Relaxed structures from a DFT study of the C vacancy at the Si core of the 90° Shockley partial in SiC (F-43m)

They can include metastable forms and reference structures, such as a clean host or a free molecule. Learned potentials proposed many of the starting structures, and made any amorphous part.

The defect in the dipole's cell (C287Si288, charge +2), relaxed in r2SCAN:
575
Lattice="15.0888 -15.1411 0.0158 16.9147 15.1411 -0.0209 0 0 12.3218" pbc="T T T"
C 15.709 -12.924 0.016
Si 17.45 -12.274 0.021
C 12.055 -10.417 0.014
C 17.393 -10.391 0.011
Si 13.836 -9.78 0.013
C 8.445 -7.884 0.021
C 13.825 -7.884 0.008
Si 10.247 -7.261 0.007
Si 15.61 -7.254 0.007
C 15.647 -5.363 0.004
C 20.929 -5.376 0.004
Si 22.703 -4.783 0.02
Si 6.633 -4.696 0.02
C 22.756 -2.899 0.022
C 27.85 -2.918 0.008
C 6.61 -2.712 0.02
Si 2.888 -2.188 0.022
C 2.628 -0.302 0.046
C 14.277 -0.316 -0.002
Si 0.811 0.326 0.012
C 27.268 2.156 0.008
C 5.849 2.324 0.002
Si 29.043 2.826 -0.002
C 12.851 4.746 -0.001
C 18.152 4.738 -0.001
C 23.548 4.682 0.031
Si 25.351 5.322 0.008
Si 14.623 5.371 -0.001
Si 19.952 5.359 0.005
C 9.342 7.243 -0.006
C 14.634 7.249 0.004
C 19.976 7.265 0.004
Si 11.107 7.853 0.017
Si 16.402 7.887 0
Si 21.767 7.894 0.011
C 11.085 9.714 0.046
C 16.37 9.775 -0.002
C 21.757 9.821 0.003
Si 12.832 10.355 0.005
Si 18.135 10.412 -0.003
C 18.046 12.303 -0.009
Si 14.475 12.907 -0.014
Si 6.071 0.485 0.106
Si 10.834 0.457 0.057
Si 23.543 2.753 0.066
Si 24.526 -2.324 0.17
C 25.059 -0.501 0.608
Si 8.57 0.425 1.1
C 26.593 -0.495 1.319
C 8.427 2.291 1.441
C 20.023 -10.345 1.538
C 16.492 -7.882 1.547
C 21.776 -7.876 1.536
Si 23.549 -7.29 1.547
Si 18.261 -7.243 1.545
C 12.97 -5.356 1.548
C 18.294 -5.365 1.542
Si 9.384 -4.727 1.535
Si 14.779 -4.732 1.545
Si 20.07 -4.749 1.544
C 20.151 -2.867 1.537
C 9.449 -2.782 1.499
C 14.881 -2.839 1.544
Si 11.356 -2.169 1.528
Si 16.701 -2.204 1.536
C 22.171 -0.381 1.488
C 11.664 -0.295 1.542
C 16.927 -0.318 1.521
Si 13.458 0.332 1.535
Si 18.758 0.313 1.495
Si 30.174 0.311 1.516
C 3.253 2.239 1.544
C 13.625 2.214 1.531
C 18.954 2.201 1.525
Si 15.415 2.849 1.533
Si 20.792 2.804 1.532
Si 4.957 2.941 1.542
Si 10.183 2.925 1.515
C 15.488 4.734 1.538
C 20.844 4.711 1.543
C 26.244 4.663 1.543
C 10.208 4.775 1.529
Si 6.691 5.415 1.508
Si 11.982 5.373 1.539
Si 17.272 5.369 1.539
C 17.293 7.261 1.54
Si 13.748 7.87 1.545
Si 19.074 7.894 1.543
C 13.717 9.746 1.548
C 19.052 9.793 1.539
Si 15.466 10.394 1.538
Si 20.83 10.439 1.545
C 15.378 12.28 1.526
Si 17.114 12.931 1.528
C 16.893 14.822 1.525
C 13.053 -12.937 1.551
Si 14.81 -12.294 1.556
C 14.738 -10.405 1.553
Si 11.132 -9.813 1.556
Si 16.502 -9.766 1.552
C 11.133 -7.893 1.552
Si 12.934 -7.26 1.551
Si 7.545 -7.247 1.565
C 23.545 -5.445 1.556
C 7.559 -5.3 1.558
Si 25.296 -4.838 1.624
C 3.85 -2.801 1.561
Si 21.927 -2.271 1.552
Si 26.969 -2.331 1.556
Si 5.626 -2.118 1.594
C 5.336 -0.238 1.642
Si 3.466 0.358 1.58
Si 26.268 2.722 1.555
Si 22.652 5.324 1.57
C 11.986 7.235 1.553
C 22.669 7.254 1.553
C 25.267 -2.996 1.715
C 24.383 2.106 1.658
Si 23.92 0.231 1.87
C 9.028 -0.297 2.866
Si 8.579 -2.127 3.047
C 29.282 -0.338 3.016
Si 21.34 0.269 3.017
Si 27.403 0.262 2.966
Si 7.561 2.945 3.014
C 7.577 4.796 3.034
C 15.711 -12.925 3.096
Si 17.453 -12.278 3.104
C 12.051 -10.425 3.093
C 17.392 -10.397 3.093
Si 13.833 -9.785 3.092
Si 19.141 -9.744 3.089
C 8.444 -7.888 3.102
C 13.825 -7.889 3.089
C 19.13 -7.879 3.085
Si 10.242 -7.252 3.094
Si 15.609 -7.256 3.087
Si 20.895 -7.267 3.079
C 15.648 -5.366 3.083
C 20.906 -5.413 3.083
C 10.268 -5.321 3.089
Si 22.673 -4.843 3.09
Si 12.092 -4.714 3.089
Si 17.435 -4.732 3.081
Si 6.649 -4.648 3.107
C 22.679 -3.019 3.088
C 27.853 -2.905 3.103
C 12.168 -2.81 3.093
C 17.537 -2.846 3.076
C 6.65 -2.673 3.104
Si 2.872 -2.195 3.098
Si 14.028 -2.197 3.085
Si 19.329 -2.222 3.074
C 2.625 -0.304 3.1
C 14.257 -0.311 3.087
C 19.543 -0.334 3.052
Si 0.817 0.326 3.079
Si 16.088 0.325 3.072
Si 10.809 0.352 3.061
C 10.994 2.231 3.05
C 16.271 2.21 3.07
C 21.655 2.157 3.095
C 27.243 2.161 3.068
C 5.807 2.362 3.078
Si 18.08 2.841 3.069
Si 29.031 2.815 3.065
Si 12.777 2.853 3.068
C 12.838 4.73 3.078
C 18.154 4.735 3.076
C 23.544 4.68 3.131
Si 25.351 5.319 3.091
Si 9.341 5.397 3.067
Si 14.615 5.362 3.078
Si 19.954 5.356 3.083
C 9.339 7.247 3.077
C 14.629 7.242 3.083
C 19.977 7.264 3.082
Si 11.109 7.846 3.099
Si 16.397 7.882 3.081
Si 21.77 7.9 3.09
C 11.094 9.696 3.127
C 16.365 9.77 3.078
C 21.766 9.829 3.082
Si 12.83 10.357 3.094
Si 18.128 10.407 3.077
C 18.035 12.297 3.068
Si 14.469 12.915 3.059
Si 5.987 0.519 3.247
Si 23.531 2.753 3.187
Si 24.36 -2.348 3.267
C 23.845 -0.514 3.732
Si 8.084 0.512 4.25
C 22.304 -0.501 4.403
C 8.43 2.317 4.542
C 13.037 -12.94 4.628
Si 14.803 -12.3 4.634
C 14.733 -10.41 4.634
C 20.025 -10.356 4.634
Si 11.15 -9.79 4.635
Si 16.499 -9.77 4.632
C 11.144 -7.88 4.631
C 16.489 -7.885 4.628
C 21.779 -7.88 4.617
Si 12.939 -7.254 4.628
Si 23.549 -7.282 4.633
Si 7.543 -7.242 4.643
Si 18.257 -7.248 4.624
C 12.976 -5.355 4.623
C 18.289 -5.372 4.623
C 23.547 -5.43 4.642
C 7.552 -5.305 4.639
Si 20.063 -4.763 4.621
Si 9.365 -4.677 4.633
Si 14.78 -4.731 4.622
C 20.138 -2.891 4.618
C 3.811 -2.832 4.631
C 14.886 -2.841 4.617
C 9.402 -2.744 4.627
Si 21.91 -2.328 4.61
Si 26.964 -2.274 4.633
Si 11.292 -2.162 4.645
Si 16.701 -2.203 4.615
Si 5.571 -2.148 4.643
C 26.737 -0.382 4.551
C 16.925 -0.318 4.608
Si 13.421 0.342 4.629
Si 18.736 0.316 4.596
Si 30.152 0.308 4.576
C 3.248 2.232 4.631
C 13.622 2.219 4.611
C 18.941 2.205 4.612
Si 15.416 2.847 4.611
Si 20.772 2.818 4.619
Si 26.338 2.802 4.641
Si 4.964 2.922 4.63
Si 10.186 2.905 4.589
C 15.487 4.733 4.617
C 20.837 4.72 4.627
C 26.279 4.708 4.626
C 10.211 4.765 4.604
Si 6.694 5.405 4.59
Si 11.982 5.371 4.621
Si 17.272 5.364 4.617
C 11.987 7.233 4.635
C 17.289 7.255 4.62
C 22.664 7.257 4.634
Si 13.749 7.867 4.625
Si 19.069 7.884 4.622
C 13.72 9.74 4.627
C 19.04 9.779 4.617
Si 15.465 10.395 4.617
Si 20.814 10.418 4.621
C 15.375 12.285 4.605
Si 17.113 12.931 4.607
C 16.892 14.824 4.593
Si 25.305 -4.826 4.682
C 25.282 -2.975 4.74
C 5.153 -0.285 4.701
C 11.535 -0.274 4.665
Si 3.408 0.34 4.661
C 24.556 2.14 4.743
Si 22.645 5.336 4.651
Si 24.99 0.257 4.956
C 7.822 -0.288 5.963
Si 21.512 0.26 6.046
Si 19.339 -2.218 6.149
Si 8.321 -2.148 6.101
C 14.282 -0.314 6.145
C 19.628 -0.336 6.097
C 29.367 -0.34 6.134
Si 16.089 0.325 6.141
Si 27.569 0.261 6.086
C 21.687 2.158 6.137
C 11.059 2.34 6.145
Si 7.579 2.943 6.093
C 7.577 4.792 6.125
Si 9.344 5.392 6.142
Si 14.476 12.907 6.147
C 15.706 -12.926 6.177
Si 17.448 -12.279 6.178
C 12.055 -10.418 6.177
C 17.393 -10.394 6.173
Si 13.835 -9.78 6.175
Si 19.142 -9.734 6.165
C 8.444 -7.884 6.182
C 13.825 -7.885 6.17
C 19.137 -7.865 6.164
Si 15.609 -7.253 6.168
Si 20.907 -7.25 6.159
Si 10.243 -7.249 6.169
C 15.647 -5.362 6.164
C 20.93 -5.38 6.164
C 10.275 -5.332 6.156
Si 22.704 -4.785 6.181
Si 6.6 -4.701 6.178
Si 12.095 -4.721 6.161
Si 17.435 -4.73 6.162
C 22.756 -2.9 6.183
C 27.851 -2.918 6.17
C 6.528 -2.805 6.176
C 12.194 -2.826 6.152
C 17.539 -2.842 6.156
Si 2.874 -2.197 6.18
Si 14.037 -2.199 6.154
C 2.613 -0.309 6.206
Si 0.806 0.323 6.174
Si 6.041 0.369 6.184
C 16.27 2.212 6.151
C 27.268 2.156 6.17
C 5.869 2.26 6.15
Si 18.076 2.844 6.151
Si 23.542 2.754 6.227
Si 29.043 2.826 6.16
Si 12.821 2.899 6.153
C 18.15 4.734 6.159
C 23.548 4.682 6.192
C 12.862 4.761 6.161
Si 25.35 5.325 6.169
Si 14.629 5.378 6.16
Si 19.948 5.353 6.166
C 9.341 7.242 6.155
C 14.636 7.254 6.165
C 19.967 7.253 6.165
Si 11.107 7.854 6.177
Si 16.402 7.887 6.161
Si 21.755 7.883 6.171
C 11.085 9.714 6.207
C 16.367 9.774 6.159
C 21.734 9.789 6.162
Si 12.832 10.355 6.166
Si 18.129 10.408 6.157
C 18.035 12.298 6.152
Si 24.527 -2.324 6.331
Si 10.926 0.499 6.277
C 25.059 -0.501 6.769
Si 8.808 0.52 7.298
C 26.593 -0.495 7.48
C 9.414 -2.736 7.618
C 22.17 -0.381 7.648
C 8.444 2.325 7.623
C 13.054 -12.937 7.714
Si 14.812 -12.295 7.718
C 14.738 -10.406 7.714
C 20.029 -10.363 7.694
Si 11.131 -9.81 7.717
Si 16.503 -9.767 7.712
C 11.133 -7.889 7.711
C 16.492 -7.882 7.707
C 21.777 -7.88 7.698
Si 12.933 -7.258 7.71
Si 23.549 -7.289 7.707
Si 7.545 -7.238 7.723
Si 18.261 -7.243 7.704
C 12.97 -5.355 7.705
C 18.294 -5.364 7.702
C 23.545 -5.445 7.718
C 7.554 -5.298 7.713
Si 9.37 -4.669 7.67
Si 14.777 -4.73 7.703
Si 20.069 -4.749 7.703
C 20.151 -2.866 7.697
C 3.832 -2.813 7.724
C 14.881 -2.836 7.7
Si 21.927 -2.271 7.712
Si 26.969 -2.33 7.717
Si 5.609 -2.15 7.731
Si 11.347 -2.159 7.678
Si 16.701 -2.201 7.694
C 11.759 -0.304 7.724
C 16.93 -0.316 7.678
Si 13.508 0.329 7.704
Si 18.759 0.313 7.654
Si 30.177 0.311 7.681
Si 3.468 0.35 7.731
C 3.256 2.232 7.701
C 13.643 2.218 7.693
C 18.955 2.201 7.686
Si 26.268 2.723 7.716
Si 20.793 2.805 7.693
Si 4.969 2.914 7.674
Si 15.425 2.852 7.695
Si 10.201 2.956 7.677
C 15.493 4.737 7.699
C 20.845 4.711 7.704
C 26.244 4.665 7.704
C 10.218 4.797 7.694
Si 22.653 5.325 7.73
Si 6.692 5.411 7.662
Si 11.991 5.385 7.7
Si 17.275 5.369 7.7
C 11.991 7.244 7.715
C 17.292 7.26 7.702
C 22.669 7.253 7.714
Si 13.751 7.875 7.706
Si 19.072 7.89 7.703
C 13.719 9.75 7.71
C 19.046 9.789 7.701
Si 15.468 10.396 7.7
Si 20.823 10.428 7.7
C 15.379 12.281 7.69
Si 17.117 12.931 7.692
C 16.899 14.822 7.694
Si 25.296 -4.837 7.785
C 5.332 -0.26 7.78
C 24.383 2.107 7.819
C 25.267 -2.996 7.876
Si 23.92 0.231 8.03
C 9.128 -0.283 9.033
Si 27.403 0.263 9.127
Si 7.556 2.976 9.149
Si 19.143 -9.747 9.241
C 13.825 -7.888 9.248
C 19.131 -7.88 9.242
Si 15.609 -7.255 9.246
Si 20.895 -7.265 9.239
Si 10.241 -7.245 9.247
C 15.648 -5.365 9.243
C 20.905 -5.412 9.243
C 10.266 -5.305 9.231
Si 12.095 -4.712 9.244
Si 17.435 -4.731 9.241
C 22.678 -3.018 9.248
C 12.176 -2.812 9.245
C 17.536 -2.844 9.236
Si 14.038 -2.193 9.242
Si 19.328 -2.22 9.235
Si 8.591 -2.112 9.179
C 19.542 -0.333 9.213
C 29.283 -0.337 9.178
Si 0.832 0.327 9.248
Si 16.106 0.326 9.239
Si 21.339 0.269 9.178
Si 10.897 0.353 9.222
C 11.012 2.237 9.21
C 16.279 2.213 9.234
C 27.244 2.162 9.229
C 5.813 2.358 9.237
Si 18.085 2.843 9.231
Si 29.032 2.816 9.226
Si 12.794 2.859 9.227
C 12.845 4.735 9.239
C 18.157 4.737 9.238
C 7.579 4.811 9.207
Si 9.347 5.407 9.229
Si 14.621 5.366 9.239
Si 19.956 5.359 9.243
C 14.632 7.246 9.245
C 9.34 7.254 9.241
C 19.98 7.268 9.243
Si 16.4 7.885 9.242
Si 21.773 7.904 9.248
C 16.368 9.773 9.24
C 21.771 9.835 9.241
Si 18.132 10.41 9.239
C 18.043 12.302 9.235
Si 14.47 12.916 9.221
C 15.717 -12.925 9.258
Si 17.459 -12.28 9.26
C 12.051 -10.425 9.253
C 17.395 -10.399 9.252
Si 13.833 -9.784 9.252
C 8.444 -7.884 9.261
Si 22.673 -4.842 9.251
Si 6.656 -4.642 9.254
C 27.854 -2.904 9.265
C 6.661 -2.659 9.259
Si 2.884 -2.193 9.261
C 2.658 -0.3 9.276
C 14.294 -0.309 9.26
C 21.655 2.158 9.257
Si 23.531 2.755 9.348
C 23.545 4.682 9.292
Si 25.352 5.321 9.251
Si 11.111 7.85 9.26
C 11.095 9.699 9.289
Si 12.831 10.358 9.256
Si 24.36 -2.347 9.428
Si 5.962 0.51 9.361
C 23.844 -0.513 9.893
Si 8.095 0.612 10.187
C 22.304 -0.501 10.564
C 26.736 -0.382 10.711
Si 30.155 0.309 10.737
C 8.432 2.322 10.714
Si 10.2 2.908 10.747
C 13.04 -12.939 10.788
Si 14.806 -12.299 10.795
C 14.734 -10.409 10.793
C 20.026 -10.346 10.791
Si 11.15 -9.789 10.794
Si 16.5 -9.769 10.791
C 11.143 -7.878 10.787
C 16.489 -7.885 10.787
C 21.778 -7.871 10.78
Si 12.94 -7.254 10.787
Si 23.549 -7.277 10.796
Si 7.546 -7.244 10.802
Si 18.258 -7.247 10.783
C 12.976 -5.355 10.782
C 18.288 -5.371 10.782
C 23.547 -5.426 10.804
C 7.561 -5.294 10.798
Si 20.063 -4.762 10.781
Si 25.305 -4.825 10.844
Si 9.381 -4.708 10.783
Si 14.782 -4.731 10.782
C 20.137 -2.89 10.779
C 3.847 -2.81 10.799
C 14.888 -2.841 10.779
C 9.436 -2.727 10.775
Si 21.909 -2.327 10.771
Si 26.963 -2.273 10.794
Si 11.339 -2.163 10.797
Si 16.704 -2.202 10.778
Si 5.616 -2.12 10.798
C 11.579 -0.282 10.821
C 16.932 -0.317 10.778
Si 13.445 0.339 10.795
Si 18.74 0.317 10.761
Si 3.443 0.352 10.844
C 3.255 2.237 10.794
C 13.625 2.218 10.775
C 18.944 2.207 10.776
Si 15.42 2.849 10.774
Si 20.773 2.82 10.781
Si 26.339 2.802 10.801
Si 4.96 2.94 10.786
C 15.49 4.735 10.779
C 20.839 4.723 10.789
C 26.279 4.709 10.786
C 10.212 4.764 10.764
Si 22.647 5.338 10.813
Si 6.692 5.42 10.755
Si 11.985 5.371 10.781
Si 17.275 5.368 10.779
C 11.988 7.233 10.796
C 17.294 7.26 10.781
C 22.668 7.264 10.795
Si 13.75 7.867 10.786
Si 19.076 7.892 10.782
C 13.721 9.741 10.789
C 19.053 9.791 10.779
Si 15.468 10.397 10.779
Si 20.83 10.435 10.778
C 15.378 12.287 10.767
Si 17.118 12.933 10.77
C 16.897 14.825 10.754
C 25.281 -2.974 10.901
C 5.25 -0.251 10.904
C 24.556 2.141 10.904
Si 24.989 0.257 11.116
Si 21.513 0.26 12.208
Si 27.568 0.261 12.245
Si 19.14 -9.727 12.327
C 19.136 -7.861 12.324
Si 20.906 -7.245 12.322
C 10.28 -5.339 12.318
Si 12.104 -4.726 12.323
Si 17.436 -4.731 12.323
C 12.202 -2.83 12.319
C 17.54 -2.843 12.319
Si 8.464 -2.364 12.313
Si 14.045 -2.201 12.32
Si 19.34 -2.218 12.311
C 19.63 -0.336 12.261
C 29.365 -0.34 12.292
Si 16.087 0.324 12.31
C 16.269 2.212 12.315
C 21.687 2.159 12.298
C 11.027 2.3 12.303
Si 18.077 2.845 12.314
Si 12.803 2.88 12.314
Si 7.57 2.968 12.264
C 7.578 4.805 12.284
Si 9.346 5.394 12.305
